Computed values

DFT (r2SCAN) gives Sc4PdPt2Zn in R-3m an atomic volume of 17.9 Å³/atom.